Computed values

formula & symmetry & system & functional & remark & vacancy–solute binding energy, positive for attraction [eV] \\
\hline
NbN & P-6m2 & Sn migration by the vacancy mechanism, on Nb's site, paired with a vacancy of Nb & optB86b-vdW on r2SCAN geometries & not checked against measurements & 0.36 \\
rhodium aluminide (RhAl) & Pm-3m & vanadium diffusing by the vacancy mechanism, replacing rhodium, with a rhodium-site vacancy as its partner & optB86b-vdW on r2SCAN geometries & not checked against measurements & 0.07 \\
HfN & Fm-3m & Sn migration by the vacancy mechanism, on Hf's site, paired with a vacancy of Hf & PBEsol on r2SCAN geometries & not checked against measurements & 0.21 \\
Ti2AlN & P63/mmc & Rh diffusing by the vacancy mechanism, replacing aluminum, with an aluminum-site vacancy as its partner & PBEsol on r2SCAN geometries & not checked against measurements & -0.05 \\
titanium nitride (TiN) & Fm-3m & Ir diffusing by the vacancy mechanism, replacing nitrogen, with a nitrogen-site vacancy as its partner & r²SCAN & not checked against measurements & 0.08 \\
ruthenium monosilicide (RuSi) & Pm-3m & Pd diffusing by the vacancy mechanism, replacing silicon, with a silicon-site vacancy as its partner & RPBE on r2SCAN geometries & not checked against measurements; may not be converged with the cell's size & -0.11 \\
OsAl & Pm-3m & Zr migration by the vacancy mechanism, starting from Zr on Os's site and a vacancy of Os, whose lowest pair has Zr moved to Al's site & optB86b-vdW on r2SCAN geometries & not checked against measurements; the host rearranges differently round the pair and the lone vacancy & 0.44 \\